Nb2WMo4 (space group Fmm2) (+1.2% uniaxial strain along [010]) was studied in r²SCAN, where its maximum first-shell bond length around tungsten equals 3.246 Å and its average Poisson strain equals -0.399 %. Within r²SCAN, TaRb3Se3Te (space group Cmc21, orthorhombic) is found to have a mean atomic volume of 38 Å3/atom. Cd7MgSeTe7 (space group Pmm2, orthorhombic) was studied in r²SCAN, where its enthalpy of formation equals -0.7 eV/atom. Al4Pd5Y (space group P4/mmm, tetragonal) (-1.5% [100] uniaxial strain) was studied in MACE-MPA-0 (machine-learned potential), where its mean atomic volume equals 16 Å3/atom. Within rSCAN, Cs2ScBr5 (space group P4/mmm) (remark: doubtful: it includes the strain energy of another functional's geometry) is found to have an enthalpy of formation of -2.2 eV/atom. Au5Ni4 (space group I4/mmm, tetragonal) was studied in r²SCAN, where its total magnetic moment per atom equals 0.2 Bohr magnetons per atom. Within PBEsol, Al6PtCu3Ru2 (space group P4/mmm, tetragonal) is found to have a mean atomic volume of 13 Å3/atom. Within LDA, NiCr3 (space group Pm-3n, cubic) is found to have an average DOS within approximately ±0.2 eV of the Fermi level of 1.380 states/eV per atom.